Relaxed structures from a DFT study of interstitial H near the interface of orthorhombic Hf0.5Zr0.5O2(100) on amorphous Al2O3

They can include metastable forms and reference structures, such as a clean host or a free molecule. Learned potentials proposed many of the starting structures, and made any amorphous part.

A periodic cell (Al54HHf25O181Zr25, charge -1), relaxed in r2SCAN:
286
Lattice="11.3069 0 0 0.0483 11.343 0 0 0 24.4208" pbc="T T T"
O 7.114 3.955 0.011
O 6.192 1.591 0.07
O 3.615 8.179 0.109
O 7.52 8.688 0.112
O 4.487 10.772 0.089
O 1.386 3.405 0.153
O 4.693 4.476 0.211
O 8.621 6.113 0.153
O 10.083 10.074 0.378
O 9.006 2.17 0.511
O 11.129 6.449 0.51
O 1.818 10.98 0.519
Zr 6.425 11.096 0.942
Zr 1.909 1.647 1.132
Zr 8.864 4.239 1.144
Zr 4.141 6.382 1.051
Zr 11.104 8.317 1.234
Hf 5.538 3.035 1.449
Hf 1.073 5.062 1.416
Hf 7.553 7.206 1.503
Hf 3.256 9.727 1.463
Hf 9.881 0.606 1.55
O 3.787 1.812 1.784
O 8.172 10.94 1.959
O 10.654 4.033 2.066
O 1.555 8.585 2.064
O 5.935 6.149 2.214
O 9.445 7.909 2.411
O 0.422 1.121 2.494
O 7.311 3.396 2.538
O 2.798 5.627 2.521
O 5.098 10.199 2.461
O 6.065 1.205 2.688
O 3.871 7.986 2.729
O 1.635 3.383 2.772
O 8.373 5.659 2.792
O 10.583 10.253 2.861
O 0.379 6.394 3.097
O 7.1 8.525 3.106
O 2.651 10.921 3.124
O 9.401 1.747 3.216
O 4.875 3.924 3.204
Zr 4.358 0.622 3.729
Zr 8.813 9.64 3.721
Zr 11.155 2.876 3.786
Zr 2.124 7.415 3.796
Zr 6.593 5.114 3.865
Hf 7.564 1.821 4.069
Hf 3.074 4.07 4.113
Hf 9.888 6.349 4.081
Hf 5.334 8.636 4.094
Hf 0.812 10.88 4.109
O 3.178 2.004 4.617
O 0.951 8.84 4.65
O 7.72 11.097 4.617
O 10.004 4.319 4.653
O 5.44 6.596 4.687
O 0.152 1.261 5.132
O 2.414 5.807 5.129
O 9.223 8.075 5.091
O 4.692 10.37 5.117
O 6.942 3.507 5.166
O 5.807 1.278 5.36
O 1.316 3.535 5.404
O 8.095 5.812 5.381
O 3.562 8.107 5.391
O 10.373 10.349 5.437
O 8.846 1.995 5.822
O 4.353 4.273 5.826
O 11.132 6.54 5.819
O 6.633 8.828 5.801
O 2.092 11.057 5.841
Zr 1.958 1.771 6.424
Zr 8.751 4.062 6.423
Zr 4.228 6.345 6.422
Zr 11.021 8.607 6.421
Zr 6.503 10.881 6.404
Hf 9.98 0.593 6.735
Hf 5.496 2.849 6.738
Hf 0.976 5.121 6.745
Hf 7.768 7.399 6.724
Hf 3.259 9.674 6.767
O 6.083 6.241 7.247
O 3.797 1.678 7.289
O 10.59 3.958 7.299
O 1.544 8.548 7.312
O 8.321 10.786 7.304
O 0.46 1.08 7.742
O 7.263 3.379 7.737
O 2.742 5.64 7.723
O 9.53 7.923 7.771
O 5.053 10.175 7.797
O 6.156 1.125 8.035
O 1.625 3.361 8.047
O 8.459 5.644 7.994
O 3.903 7.927 8.03
O 10.652 10.173 8.04
O 9.401 1.747 8.481
O 4.907 3.945 8.458
O 0.388 6.256 8.473
O 7.159 8.468 8.46
O 2.688 10.77 8.508
Zr 6.625 5.132 9.024
Zr 4.409 0.544 9.078
Zr 11.125 2.842 9.062
Zr 2.148 7.328 9.065
Zr 8.843 9.681 9.096
Hf 0.831 10.782 9.309
Hf 7.605 1.833 9.421
Hf 3.142 3.94 9.401
Hf 9.889 6.373 9.37
Hf 5.384 8.494 9.452
O 3.156 1.898 9.913
O 5.368 6.472 9.858
O 0.946 8.774 9.932
O 10.092 4.356 10.007
O 7.725 11.152 9.964
O 0.165 1.152 10.311
O 7.083 3.578 10.306
O 2.46 5.655 10.276
O 9.303 8.099 10.432
O 4.729 10.27 10.511
O 8.066 5.883 10.558
O 10.311 10.406 10.639
O 5.724 1.315 10.743
O 1.29 3.431 10.712
O 3.534 7.968 10.733
O 6.809 8.867 10.994
O 8.887 2.007 11.169
O 4.394 4.13 11.154
O 11.099 6.601 11.189
O 2.104 10.871 11.201
Zr 1.848 1.516 11.545
Zr 8.607 4.152 11.663
Zr 11.062 8.75 11.67
Zr 6.521 10.835 11.681
Zr 4.087 6.097 11.781
Hf 0.769 5.021 11.872
Hf 7.885 7.41 11.983
Hf 3.379 9.479 12.114
Hf 9.999 0.615 12.175
Hf 5.289 2.672 12.43
O 5.891 6.856 12.356
O 3.309 2.08 12.743
O 10.423 4.117 12.668
O 2.202 6.052 12.705
O 8.468 10.67 12.686
O 1.509 8.582 12.82
O 0.371 1.638 12.948
O 7.108 3.392 12.994
O 8.317 5.721 13.122
O 11.111 10.377 13.139
O 6.194 0.821 13.202
O 9.696 8.1 13.171
O 5.187 9.725 13.171
O 3.801 7.645 13.559
O 4.145 4.447 13.719
O 7.403 8.299 13.824
O 9.429 1.978 13.928
O 1.337 3.931 13.895
Al 5.638 7.866 13.881
O 2.895 10.48 13.896
Al 10.971 2.989 13.953
Al 2.036 7.208 14.084
Al 8.689 9.543 14.079
Al 3.001 3.082 14.173
Al 1.216 9.995 14.196
H 4.921 2.454 14.315
Al 7.936 2.756 14.392
O 0.277 6.416 14.548
Al 7.698 5.781 14.77
O 5.981 6.181 14.84
Al 10.18 7.42 14.803
Al 6.418 0.363 14.87
Al 4.225 9.966 15.008
Al 4.422 5.434 15.131
O 1.519 8.512 15.312
O 7.795 10.572 15.274
O 8.083 4.177 15.445
Al 0.937 4.976 15.417
O 2.673 5.921 15.423
O 10.031 9.124 15.446
O 7.065 1.811 15.534
O 5.31 8.577 15.501
O 2.391 2.335 15.584
O 10.789 3.874 15.599
O 0.816 11.092 15.635
O 8.916 6.647 15.772
O 5.075 11.337 15.813
Al 1.699 1.063 16.47
O 3.255 9.936 16.531
Al 11.07 10.042 16.584
Al 9.367 4.028 16.672
O 4.441 4.951 16.864
Al 6.147 8.183 16.999
Al 2.204 8.666 16.959
Al 8.262 10.329 16.959
Al 7.329 2.007 17.227
O 9.075 2.378 17.304
O 1.137 5.21 17.253
Al 2.894 5.675 17.442
O 7.878 8.666 17.362
O 6.647 6.494 17.454
Al 4.347 11.016 17.485
O 9.856 10.966 17.454
O 0.502 1.487 17.733
Al 8.555 6.912 17.699
O 7.333 0.306 17.776
O 2.806 0.687 17.814
O 3.064 7.395 17.781
O 0.724 9.214 17.829
O 6.413 3.237 17.919
Al 5.911 4.887 17.87
O 5.348 9.431 17.933
O 8.98 5.105 18.011
Al 10.152 1.268 18.166
O 10.335 7.168 18.268
Al 0.205 5.855 18.617
O 5.062 0.305 18.998
Al 1.66 1.105 19.152
O 3.105 5.348 19.273
Al 0.042 8.355 19.306
Al 6.894 0.093 19.477
O 1.203 7.005 19.509
O 5.843 4.967 19.646
Al 4.98 9.23 19.608
O 7.978 6.832 19.726
Al 3.047 7.248 19.748
O 10.168 2.085 19.774
O 1.659 2.848 19.757
O 10.835 4.725 19.791
O 3.203 9.215 19.828
O 4.97 7.492 19.872
Al 9.026 5.139 19.965
O 0.526 11.212 19.961
O 8.713 0.146 20.116
O 9.827 8.918 20.14
Al 3.034 3.894 20.232
O 4.429 2.846 20.299
O 8.106 3.695 20.307
Al 6.296 6.479 20.328
Al 4.453 1.093 20.439
O 6.774 1.638 20.353
Al 0.058 3.183 20.413
Al 6.252 3.394 20.416
O 6.393 10.01 20.361
O 2.771 0.552 20.485
Al 8.568 1.958 20.645
Al 2.049 10.26 20.739
Al 10.241 10.612 20.663
O 0.82 8.961 20.974
Al 8.903 7.71 21.146
O 9.305 5.997 21.572
O 3.028 7.18 21.805
O 2.5 4.301 21.929
O 5.005 0.311 21.967
O 7.738 8.72 22.043
O 0.194 2.744 22.12
O 6.411 6.268 22.066
Al 6.323 10.299 22.109
O 6.186 3.538 22.244
O 8.707 2.072 22.413
O 0.459 6.356 22.437
Al 0.273 8.117 22.405
O 2.783 10.11 22.41
O 10.308 10.579 22.416
Al 2.12 5.907 22.643
O 5.29 8.901 22.563
Al 3.585 8.561 22.803
Al 1.776 2.979 22.904
O 9.866 7.996 22.894
Al 3.645 0.146 23.109
Al 6.585 7.786 23.113
Al 7.226 2.503 23.34
Al 10.055 5.997 23.294
O 2.726 1.603 23.374
Al 10.166 2.459 23.431
Al 6.04 4.988 23.389
Al 8.849 9.588 23.41
O 7.436 10.876 23.386
O 10.035 4.22 23.769
O 0.823 8.931 23.83
Al 0.258 10.676 23.82
O 11.153 1.093 24.232
O 5.913 6.682 24.325
O 2.415 5.835 24.371

A periodic cell (Al54HHf25O181Zr25, charge -1), relaxed in r2SCAN:
286
Lattice="11.3069 0 0 0.0483 11.343 0 0 0 24.4208" pbc="T T T"
O 7.117 3.964 0.024
O 6.195 1.601 0.072
O 3.618 8.184 0.106
O 7.53 8.693 0.11
O 4.487 10.779 0.084
O 1.386 3.409 0.153
O 4.697 4.486 0.211
O 8.627 6.119 0.153
O 10.086 10.079 0.377
O 8.993 2.178 0.499
O 11.134 6.452 0.506
O 1.818 10.988 0.509
Zr 6.426 11.107 0.94
Zr 1.914 1.651 1.13
Zr 8.869 4.251 1.145
Zr 4.145 6.392 1.052
Zr 11.107 8.319 1.23
Hf 5.544 3.047 1.449
Hf 1.081 5.069 1.414
Hf 9.879 0.618 1.544
Hf 7.555 7.213 1.501
Hf 3.259 9.737 1.455
O 3.793 1.828 1.779
O 8.174 10.949 1.951
O 10.658 4.042 2.061
O 1.557 8.599 2.058
O 5.937 6.162 2.219
O 9.45 7.919 2.41
O 5.101 10.211 2.448
O 0.42 1.137 2.486
O 7.315 3.412 2.545
O 2.803 5.639 2.521
O 6.071 1.219 2.684
O 3.874 8 2.721
O 1.638 3.399 2.774
O 8.377 5.672 2.79
O 10.579 10.272 2.854
O 0.383 6.408 3.088
O 7.105 8.542 3.091
O 2.649 10.948 3.102
O 9.4 1.766 3.208
O 4.881 3.937 3.207
Zr 4.357 0.645 3.717
Zr 8.812 9.658 3.711
Zr 11.156 2.894 3.782
Zr 2.123 7.434 3.79
Zr 6.598 5.131 3.868
Hf 7.566 1.848 4.069
Hf 3.079 4.088 4.113
Hf 9.894 6.368 4.075
Hf 5.34 8.655 4.08
Hf 0.811 10.902 4.095
O 3.178 2.026 4.608
O 10.008 4.338 4.649
O 0.955 8.865 4.638
O 7.729 11.124 4.603
O 5.449 6.615 4.689
O 0.15 1.282 5.12
O 2.419 5.827 5.127
O 9.229 8.095 5.085
O 4.695 10.39 5.081
O 6.945 3.533 5.178
O 5.805 1.308 5.354
O 1.32 3.555 5.406
O 8.103 5.833 5.38
O 3.566 8.127 5.369
O 10.374 10.373 5.431
O 8.845 2.022 5.821
O 4.359 4.296 5.832
O 11.139 6.563 5.806
O 6.649 8.852 5.781
O 2.098 11.091 5.812
Zr 1.954 1.793 6.413
Zr 8.76 4.085 6.425
Zr 4.233 6.369 6.414
Zr 11.014 8.635 6.416
Zr 6.517 10.909 6.381
Hf 9.98 0.616 6.731
Hf 5.504 2.876 6.746
Hf 0.976 5.147 6.74
Hf 7.788 7.426 6.713
Hf 3.26 9.702 6.725
O 3.795 1.716 7.278
O 10.597 3.978 7.293
O 6.09 6.282 7.258
O 1.545 8.581 7.285
O 8.319 10.827 7.308
O 0.459 1.11 7.722
O 2.748 5.659 7.721
O 5.047 10.207 7.713
O 7.267 3.416 7.756
O 9.544 7.944 7.763
O 6.163 1.153 8.019
O 8.466 5.674 7.994
O 3.906 7.956 7.99
O 10.639 10.21 8.038
O 1.626 3.389 8.066
O 7.195 8.524 8.437
O 9.408 1.767 8.485
O 4.903 3.968 8.489
O 0.39 6.284 8.453
O 2.684 10.814 8.473
Zr 4.404 0.571 9.027
Zr 6.64 5.153 9.024
Zr 2.137 7.39 9.032
Zr 11.124 2.863 9.077
Zr 8.834 9.741 9.123
Hf 0.83 10.819 9.293
Hf 7.615 1.844 9.438
Hf 3.112 3.998 9.4
Hf 9.902 6.409 9.366
Hf 5.418 8.527 9.364
O 5.37 6.512 9.838
O 3.195 1.943 9.941
O 0.903 8.792 9.885
O 10.086 4.381 9.997
O 7.695 11.186 9.995
O 0.223 1.199 10.288
O 7.042 3.595 10.347
O 2.439 5.73 10.259
O 4.795 10.244 10.313
O 9.315 8.129 10.424
O 8.071 5.908 10.555
O 10.303 10.459 10.65
O 5.734 1.389 10.691
O 1.33 3.464 10.748
O 3.526 8.08 10.676
O 6.794 8.896 11.013
O 8.911 2.038 11.166
O 4.375 4.251 11.223
O 11.135 6.615 11.19
O 2.021 10.851 11.165
Zr 1.901 1.497 11.559
Zr 8.63 4.181 11.668
Zr 4.104 6.313 11.665
Zr 11.091 8.778 11.663
Zr 6.348 10.882 11.726
Hf 0.816 5.053 11.894
Hf 7.891 7.446 11.972
H 4.25 0.019 12.104
Hf 3.458 9.647 12.111
Hf 9.965 0.605 12.207
Hf 5.309 2.748 12.229
O 5.924 6.855 12.356
O 10.46 4.132 12.658
O 8.418 10.697 12.735
O 3.375 2.114 12.778
O 2.353 5.935 12.757
O 1.497 8.552 12.826
O 0.377 1.646 12.941
O 7.076 3.434 12.968
O 8.352 5.727 13.112
O 9.7 8.111 13.136
O 11.116 10.381 13.144
O 6.154 0.979 13.248
O 5.309 9.696 13.288
O 3.825 7.709 13.464
O 9.397 2.004 13.922
Al 10.955 2.99 13.949
O 1.344 3.909 13.937
Al 5.648 7.836 13.909
O 7.437 8.214 13.894
O 2.892 10.443 13.937
Al 2.114 7.191 14.056
Al 8.675 9.525 14.088
Al 2.883 2.989 14.216
O 4.426 3.853 14.159
Al 1.216 9.92 14.2
Al 7.873 2.749 14.367
O 0.314 6.396 14.49
Al 7.695 5.783 14.748
Al 10.185 7.38 14.749
O 5.95 6.11 14.809
Al 6.417 0.339 14.855
Al 4.237 9.928 15.031
Al 4.493 5.222 15.214
O 1.583 8.44 15.319
O 7.793 10.563 15.292
O 8.062 4.167 15.428
Al 0.946 4.985 15.418
O 2.761 5.835 15.391
O 10.039 9.071 15.427
O 6.982 1.831 15.531
O 5.272 8.502 15.54
O 2.365 2.155 15.577
O 10.787 3.889 15.597
O 0.795 10.997 15.647
O 8.948 6.603 15.762
O 5.082 11.317 15.82
Al 1.681 0.929 16.502
O 3.255 9.936 16.553
Al 11.037 9.979 16.596
Al 9.351 4.018 16.651
O 4.464 4.905 16.964
Al 6.138 8.153 17.026
Al 2.219 8.648 16.969
Al 8.234 10.311 16.979
Al 7.326 1.998 17.217
O 1.163 5.231 17.239
O 9.075 2.352 17.272
O 6.665 6.466 17.447
O 7.877 8.639 17.357
Al 2.925 5.668 17.463
O 9.838 10.926 17.459
Al 4.356 11.009 17.5
O 0.492 1.423 17.743
Al 8.57 6.891 17.68
O 7.326 0.304 17.779
O 3.09 7.386 17.791
O 0.726 9.184 17.832
O 2.803 0.649 17.856
Al 5.952 4.868 17.918
O 5.365 9.431 17.945
O 6.446 3.217 17.968
O 8.974 5.084 18.007
Al 10.134 1.24 18.165
O 10.338 7.151 18.272
Al 0.222 5.851 18.613
O 5.069 0.308 19.009
Al 1.653 1.094 19.171
O 3.103 5.348 19.297
Al 0.047 8.342 19.315
Al 6.896 0.1 19.485
O 1.213 6.999 19.51
Al 4.991 9.228 19.621
O 5.855 4.963 19.682
O 7.984 6.824 19.73
O 10.173 2.087 19.761
O 1.663 2.845 19.75
O 10.844 4.724 19.782
Al 3.057 7.242 19.76
O 3.215 9.211 19.839
O 4.986 7.489 19.875
Al 9.034 5.138 19.962
O 0.531 11.2 19.98
O 8.729 0.149 20.096
O 9.833 8.912 20.14
Al 3.04 3.887 20.24
O 4.437 2.843 20.312
O 8.119 3.694 20.318
Al 6.309 6.479 20.346
Al 4.448 1.091 20.446
O 6.787 1.632 20.376
Al 0.061 3.182 20.405
Al 6.266 3.385 20.436
O 6.404 10.014 20.368
O 2.767 0.553 20.51
Al 8.58 1.959 20.645
Al 2.053 10.252 20.747
Al 10.243 10.605 20.664
O 0.827 8.949 20.977
Al 8.91 7.706 21.147
O 9.318 5.995 21.57
O 3.041 7.175 21.806
O 2.505 4.297 21.934
O 5.003 0.309 21.97
O 7.748 8.719 22.043
O 0.197 2.747 22.114
O 6.424 6.271 22.081
Al 6.324 10.308 22.114
O 6.205 3.538 22.258
O 8.721 2.068 22.411
O 0.468 6.354 22.437
Al 0.278 8.113 22.41
O 2.785 10.104 22.415
O 10.306 10.576 22.415
Al 2.129 5.904 22.643
O 5.298 8.902 22.562
Al 3.594 8.559 22.801
Al 1.776 2.98 22.905
O 9.873 7.993 22.897
Al 3.639 0.147 23.105
Al 6.596 7.792 23.117
Al 10.061 6 23.292
O 2.725 1.607 23.375
Al 7.252 2.506 23.357
Al 10.172 2.465 23.426
Al 6.048 4.991 23.395
Al 8.854 9.591 23.408
O 7.44 10.881 23.386
O 10.038 4.223 23.768
O 0.825 8.936 23.83
Al 0.257 10.68 23.819
O 11.149 1.099 24.228
O 5.921 6.693 24.333
O 2.42 5.839 24.371

A periodic cell (Al54HHf25O181Zr25, charge -1), relaxed in r2SCAN:
286
Lattice="11.3069 0 0 0.0483 11.343 0 0 0 24.4208" pbc="T T T"
O 7.108 3.952 0.014
O 6.192 1.591 0.07
O 8.613 6.115 0.147
O 3.608 8.173 0.113
O 7.512 8.694 0.125
O 4.485 10.764 0.105
O 1.368 3.406 0.152
O 4.688 4.476 0.214
O 10.081 10.07 0.388
O 9.013 2.175 0.521
O 11.124 6.442 0.507
O 1.826 10.984 0.504
Zr 6.425 11.094 0.944
Zr 1.907 1.652 1.131
Zr 8.862 4.242 1.14
Zr 4.135 6.381 1.054
Zr 11.098 8.308 1.231
Hf 5.539 3.035 1.446
Hf 1.07 5.062 1.414
Hf 9.877 0.606 1.548
Hf 7.545 7.202 1.501
Hf 3.253 9.724 1.466
O 3.787 1.817 1.781
O 8.17 10.941 1.96
O 10.648 4.042 2.07
O 1.546 8.594 2.064
O 5.929 6.144 2.216
O 9.441 7.906 2.409
O 0.416 1.121 2.487
O 7.309 3.399 2.542
O 2.795 5.625 2.521
O 5.095 10.199 2.465
O 6.066 1.207 2.684
O 3.865 7.985 2.72
O 1.632 3.382 2.766
O 8.37 5.659 2.786
O 10.571 10.257 2.865
O 0.378 6.402 3.087
O 7.096 8.531 3.086
O 2.644 10.931 3.112
O 9.398 1.751 3.216
O 4.876 3.921 3.206
Zr 4.352 0.635 3.719
Zr 8.801 9.643 3.71
Zr 11.151 2.877 3.78
Zr 2.115 7.426 3.791
Zr 6.592 5.115 3.862
Hf 7.562 1.832 4.068
Hf 3.073 4.074 4.106
Hf 9.888 6.352 4.068
Hf 5.331 8.651 4.078
Hf 0.803 10.886 4.101
O 3.167 2.012 4.604
O 0.948 8.852 4.647
O 7.725 11.113 4.609
O 10.009 4.321 4.653
O 5.447 6.608 4.679
O 0.143 1.267 5.125
O 2.414 5.815 5.122
O 9.223 8.078 5.078
O 4.684 10.383 5.097
O 6.943 3.517 5.177
O 5.802 1.295 5.352
O 1.313 3.543 5.397
O 8.103 5.809 5.364
O 3.56 8.118 5.367
O 10.368 10.355 5.442
O 8.838 2 5.829
O 4.352 4.282 5.821
O 11.133 6.551 5.804
O 6.645 8.847 5.757
O 2.089 11.078 5.816
Zr 1.946 1.778 6.407
Zr 8.76 4.067 6.418
Zr 4.238 6.357 6.402
Zr 11.003 8.622 6.425
Zr 6.517 10.895 6.383
Hf 9.967 0.588 6.747
Hf 5.503 2.868 6.737
Hf 0.977 5.136 6.724
Hf 7.777 7.407 6.682
Hf 3.258 9.695 6.727
O 6.094 6.229 7.222
O 3.79 1.716 7.261
O 10.597 3.98 7.295
O 1.543 8.571 7.291
O 8.312 10.797 7.315
O 0.451 1.095 7.734
O 2.751 5.647 7.71
O 5.046 10.198 7.739
O 7.269 3.404 7.76
O 9.519 7.925 7.752
O 6.16 1.15 8.016
O 1.623 3.379 8.046
O 8.467 5.656 7.98
O 3.919 7.949 7.981
O 10.633 10.18 8.061
O 0.399 6.284 8.443
O 7.14 8.495 8.359
O 9.406 1.78 8.476
O 4.91 3.966 8.478
O 2.674 10.81 8.467
Zr 4.396 0.581 9.026
Zr 6.643 5.16 9.013
Zr 2.144 7.377 9.015
Zr 11.121 2.852 9.06
Zr 8.767 9.663 9.147
Hf 9.911 6.372 9.346
Hf 0.82 10.805 9.298
Hf 7.613 1.873 9.416
Hf 3.116 4 9.367
Hf 5.399 8.572 9.376
O 5.385 6.531 9.806
O 3.194 1.965 9.92
O 0.97 8.812 9.929
O 10.081 4.359 9.994
O 7.742 11.225 9.956
O 2.456 5.719 10.246
O 0.195 1.177 10.311
O 7.027 3.6 10.36
O 9.396 8.079 10.402
O 4.78 10.332 10.361
O 8.085 5.902 10.544
O 3.533 8.036 10.628
O 5.732 1.363 10.689
O 1.313 3.47 10.713
O 10.305 10.425 10.668
O 7.032 8.939 10.8
O 8.91 2.034 11.17
O 4.366 4.224 11.214
O 11.165 6.598 11.188
O 2.152 10.928 11.178
Zr 1.891 1.552 11.535
Zr 4.127 6.264 11.645
Zr 8.637 4.176 11.67
Zr 11.095 8.761 11.673
Zr 6.527 10.861 11.676
Hf 0.82 5.043 11.893
Hf 7.913 7.445 11.958
Hf 3.398 9.498 12.081
Hf 10.023 0.614 12.184
Hf 5.35 2.719 12.223
O 5.963 6.859 12.291
O 5.302 9.465 12.616
O 10.465 4.13 12.668
O 2.356 5.912 12.746
O 8.459 10.71 12.727
O 3.418 1.992 12.776
O 1.546 8.536 12.814
O 0.399 1.66 12.941
O 7.104 3.414 12.973
O 8.357 5.739 13.107
O 9.69 8.119 13.135
O 11.203 10.383 13.123
O 6.096 0.949 13.188
O 3.837 7.636 13.417
Al 5.617 7.875 13.838
O 7.39 8.305 13.834
O 9.428 1.984 13.924
O 1.363 3.883 13.946
O 3.028 10.399 13.936
Al 10.964 2.988 13.963
O 4.41 3.837 14.129
Al 2.137 7.167 14.065
Al 8.645 9.566 14.127
Al 2.898 2.923 14.204
Al 1.299 9.943 14.21
H 5.573 10.393 14.287
Al 7.898 2.712 14.369
O 0.317 6.408 14.5
Al 7.681 5.759 14.737
Al 10.176 7.389 14.743
O 5.94 6.119 14.765
Al 6.27 0.313 14.894
Al 4.487 5.217 15.185
Al 4.287 10.118 15.235
O 1.645 8.454 15.306
O 7.806 10.626 15.326
O 8.066 4.152 15.413
Al 0.951 4.983 15.416
O 2.759 5.835 15.379
O 10.042 9.082 15.412
O 6.957 1.819 15.493
O 5.206 8.526 15.505
O 2.367 2.109 15.571
O 10.786 3.892 15.604
O 8.915 6.623 15.736
O 0.819 10.999 15.654
O 4.977 0.232 16.122
Al 1.681 0.932 16.556
Al 11.019 10.001 16.586
Al 9.337 4.005 16.654
O 3.21 10.024 16.656
O 4.457 4.909 16.941
Al 6.1 8.171 16.998
Al 2.217 8.669 16.975
Al 8.2 10.336 17.004
Al 7.27 1.981 17.19
O 1.164 5.242 17.234
O 9.034 2.345 17.263
O 7.849 8.648 17.336
O 6.638 6.479 17.424
Al 2.926 5.681 17.456
O 9.82 10.926 17.473
Al 4.295 11.09 17.649
Al 8.543 6.904 17.657
O 7.303 0.318 17.835
O 0.453 1.426 17.759
O 3.092 7.401 17.785
O 0.705 9.186 17.818
Al 5.942 4.872 17.904
O 2.766 0.731 17.959
O 6.423 3.216 17.967
O 8.942 5.093 17.989
O 5.351 9.441 17.951
Al 10.093 1.246 18.172
O 10.317 7.158 18.26
Al 0.211 5.867 18.599
O 5.029 0.253 19.157
Al 1.591 1.126 19.231
O 3.097 5.362 19.292
Al 11.335 8.352 19.305
Al 6.888 0.107 19.538
O 1.203 7.016 19.494
Al 4.994 9.257 19.633
O 5.836 4.974 19.668
O 7.962 6.829 19.727
O 10.153 2.112 19.762
O 1.626 2.88 19.765
O 10.818 4.749 19.768
Al 3.05 7.261 19.756
O 3.205 9.238 19.845
Al 9.008 5.156 19.948
O 4.968 7.51 19.888
O 0.501 11.202 19.999
O 8.723 0.165 20.121
O 9.816 8.913 20.143
Al 3.021 3.903 20.238
O 4.413 2.851 20.316
O 8.1 3.71 20.318
Al 6.286 6.488 20.344
O 6.777 1.646 20.408
Al 0.027 3.218 20.416
Al 6.246 3.393 20.421
O 6.431 9.995 20.401
Al 4.393 1.109 20.531
O 2.706 0.589 20.59
Al 8.568 1.978 20.654
Al 10.222 10.603 20.679
Al 2.034 10.258 20.766
O 0.813 8.949 20.979
Al 8.894 7.704 21.146
O 9.303 5.997 21.566
O 3.025 7.176 21.806
O 2.494 4.299 21.938
O 4.984 0.308 22.019
O 0.178 2.753 22.118
O 6.403 6.269 22.079
O 7.746 8.702 22.066
Al 6.306 10.307 22.138
O 6.172 3.544 22.249
O 8.704 2.078 22.424
O 0.457 6.348 22.435
Al 0.27 8.108 22.412
O 2.772 10.091 22.431
O 10.291 10.563 22.428
Al 2.118 5.903 22.645
O 5.288 8.897 22.577
Al 3.584 8.549 22.808
Al 1.762 2.978 22.904
O 9.87 7.984 22.911
Al 3.608 0.132 23.145
Al 6.585 7.784 23.123
Al 7.212 2.505 23.331
Al 10.048 5.999 23.29
O 2.72 1.613 23.392
Al 10.161 2.461 23.437
Al 6.034 4.989 23.394
Al 8.846 9.578 23.418
O 7.436 10.875 23.396
O 10.028 4.223 23.769
O 0.818 8.927 23.835
Al 0.251 10.67 23.824
O 11.147 1.087 24.226
O 5.911 6.683 24.335
O 2.411 5.834 24.373
